First-principles data

With r2SCAN, we obtain for orthorhombic CeNi (Cmcm, no. 63) a wavelength (dip in reflectance) of 560 nm and a reflectance (dip in reflectance) of 54 %.

With r2SCAN, we obtain for cubic AuTi<sub>4</sub>S<sub>8</sub> (F-43m, no. 216) a wavelength (dip in reflectance) of 400 nm and a reflectance (dip in reflectance) of 26 %.

Calculations on monoclinic LaRuSn<sub>2</sub> (P2<sub>1</sub>/m, no. 11) with r2SCAN yield a wavelength (dip in reflectance) of 480 nm and a reflectance (dip in reflectance) of 42 %.

Calculations on tetragonal Cu<sub>7</sub>GaSi<sub>2</sub> (I4/mmm, no. 139) with r2SCAN yield a wavelength (dip in reflectance) of 430 nm and a reflectance (dip in reflectance) of 26 %.

Calculations on CoTh2Br2 (C2/m) with r2SCAN+rVV10 yield a wavelength (dip in reflectance) of 670 nm and a reflectance (dip in reflectance) of 26 %.

Calculations on Sc2OsIr (Fm-3m) with r2SCAN yield a wavelength (dip in reflectance) of 450 nm and a reflectance (dip in reflectance) of 40 %.

Calculations on trigonal BaSrPd<sub>2</sub>As<sub>2</sub> (P-3m1, no. 164) with r2SCAN+rVV10 yield a wavelength (dip in reflectance) of 530 nm and a reflectance (dip in reflectance) of 32 %.

Calculations on hexagonal W<sub>2</sub>N (P6<sub>3</sub>/mmc, no. 194) with r2SCAN yield a wavelength (dip in reflectance) of 430 nm and a reflectance (dip in reflectance) of 40 %.

With r2SCAN, we obtain for cubic VCoNiZn (F-43m, no. 216) a wavelength (dip in reflectance) of 570 nm and a reflectance (dip in reflectance) of 54 %.

Calculations on orthorhombic Sr<sub>3</sub>Pd<sub>2</sub>Sn<sub>7</sub> (Cmmm, no. 65) with r2SCAN yield a wavelength (dip in reflectance) of 470 nm and a reflectance (dip in reflectance) of 49 %.

Calculations on hexagonal Ti<sub>6</sub>GaSb<sub>2</sub> (P-62m, no. 189) with r2SCAN yield a wavelength (dip in reflectance) of 540 nm and a reflectance (dip in reflectance) of 44 %.

With r2SCAN, we obtain for orthorhombic Sc<sub>3</sub>OsO (Cmcm, no. 63) a wavelength (dip in reflectance) of 400 nm and a reflectance (dip in reflectance) of 43 %.

With r2SCAN, we obtain for trigonal BaMgCu<sub>2</sub>Si<sub>2</sub> (P-3m1, no. 164) a wavelength (dip in reflectance) of 610 nm and a reflectance (dip in reflectance) of 34 %.

Calculations on triclinic MgNiZn<sub>3</sub> (P1, no. 1) with r2SCAN yield a wavelength (dip in reflectance) of 550 nm and a reflectance (dip in reflectance) of 60 %.

Calculations on monoclinic Zr<sub>3</sub>Pd<sub>2</sub>Pt (P2<sub>1</sub>/m, no. 11) with r2SCAN yield a wavelength (dip in reflectance) of 410 nm and a reflectance (dip in reflectance) of 41 %.

With r2SCAN, we obtain for rhombohedral Cu<sub>6</sub>Zn<sub>8</sub>Ga (R-3, no. 148) a wavelength (dip in reflectance) of 430 nm and a reflectance (dip in reflectance) of 52 %.

With r2SCAN, we obtain for tetragonal SrZn<sub>4</sub>Sn<sub>3</sub> (P4/mmm, no. 123) a wavelength (dip in reflectance) of 600 nm and a reflectance (dip in reflectance) of 53 %.

Calculations on tetragonal SrZn<sub>2</sub>In<sub>2</sub> (I4/mmm, no. 139) with r2SCAN yield a wavelength (dip in reflectance) of 700 nm and a reflectance (dip in reflectance) of 51 %.

Calculations on tetragonal NbFe<sub>4</sub>Al<sub>3</sub> (P4/mmm, no. 123) with r2SCAN yield a wavelength (dip in reflectance) of 670 nm and a reflectance (dip in reflectance) of 46 %.

With r2SCAN, we obtain for rhombohedral YRh<sub>4</sub>CuSn<sub>2</sub> (R-3m, no. 166) a wavelength (dip in reflectance) of 740 nm and a reflectance (dip in reflectance) of 45 %.

With r2SCAN, we obtain for orthorhombic La<sub>2</sub>Ru<sub>2</sub>Cu (Immm, no. 71) a wavelength (dip in reflectance) of 610 nm and a reflectance (dip in reflectance) of 54 %.

Calculations on cubic Ca<sub>3</sub>Ni<sub>4</sub>Si<sub>4</sub> (I-43m, no. 217) with r2SCAN yield a wavelength (dip in reflectance) of 430 nm and a reflectance (dip in reflectance) of 37 %.

With r2SCAN, we obtain for cubic Ca<sub>3</sub>MgGa (Pm-3m, no. 221) a wavelength (dip in reflectance) of 500 nm and a reflectance (dip in reflectance) of 39 %.

With r2SCAN, we obtain for rhombohedral Y<sub>3</sub>Pt<sub>8</sub>Au (R3m, no. 160) a wavelength (dip in reflectance) of 660 nm and a reflectance (dip in reflectance) of 52 %.

Calculations on hexagonal Ti<sub>6</sub>NiTe<sub>2</sub> (P-62m, no. 189) with r2SCAN yield a wavelength (dip in reflectance) of 520 nm and a reflectance (dip in reflectance) of 48 %.

With r2SCAN, we obtain for tetragonal Ru<sub>4</sub>AgGa<sub>5</sub> (P4/mmm, no. 123) a wavelength (dip in reflectance) of 440 nm and a reflectance (dip in reflectance) of 38 %.

Calculations on cubic Ti<sub>2</sub>MnFe (Fm-3m, no. 225) with r2SCAN yield a wavelength (dip in reflectance) of 470 nm and a reflectance (dip in reflectance) of 43 %.

Calculations on Fe3Co (P4/nmm) with r2SCAN yield a wavelength (dip in reflectance) of 440 nm and a reflectance (dip in reflectance) of 50 %.

Calculations on TiVWMo (F-43m) with r2SCAN yield a wavelength (dip in reflectance) of 410 nm and a reflectance (dip in reflectance) of 52 %.

With r2SCAN, we obtain for Ta2RhPt (P4/mmm) a wavelength (dip in reflectance) of 740 nm and a reflectance (dip in reflectance) of 54 %.

Calculations on rhombohedral TaV<sub>2</sub>Mo<sub>2</sub> (R-3m, no. 166) with r2SCAN yield a wavelength (dip in reflectance) of 410 nm and a reflectance (dip in reflectance) of 54 %.

Calculations on monoclinic ScAg<sub>2</sub>Zn<sub>2</sub> (Cm, no. 8) with r2SCAN yield a wavelength (dip in reflectance) of 450 nm and a reflectance (dip in reflectance) of 42 %.